Calculated properties

When Zr3ScB2C4 [Amm2] is calculated with LAK (remark: doubtful: it includes the strain energy of another functional's geometry), the ΔE_f is -0.7 eV/atom.
When the yttrium lutetium oxide YLuO₃ [R3c, rhombohedral] is calculated with DFT (PBEsol) (remark: doubtful), the ΔE_f is -3.6 eV/atom.
We ran DFT (PBEsol) on the (110) face of lithium aluminum fluoride LiAlF₄ [P4̄3m, cubic] (t_film = 8.8 Å) and found that its surface energy per unit area is 0.3 J m⁻².
We ran DFT-LDA on the (110) face of chalcopyrite AgGaS₂ (t_film = 6.0 Å) and found that its electron affinity (EA) is 4.4 eV.
When GaAlAsSb [R3m, rhombohedral] is calculated with DFT (PBE), the bulk modulus K is 52 GPa.
When Cu₂GaAl₂ intermetallic [P3m1, trigonal] is calculated with rev-vdW-DF2, the mean density of states in a window of roughly ±0.2 eV centred on E_F is 0.320 states/eV per atom.
When the (11-20) surface of Mn2SeTe [R3m] (4.2 Å film) is calculated with DFT (PBEsol) (remark: not the ground state), the mean nearest-neighbour distance is 2.501 angstrom, the extent of the slab's atomic coordinates along the surface normal is 2.834 angstrom and the minimum nearest-neighbour distance is 2.450 angstrom.
We ran DFT (PBEsol) on a neutral vacant aluminum site (Va_Al) (site 3 of 3) in ordered Ga₀.₅Al₁.₅O₃ [R3, rhombohedral] (40-atom supercell) and found that its average outward breathing displacement of the defect's nearest neighbours is 0.166 angstrom and its largest displacement magnitude among host-lattice atoms is 0.310 angstrom.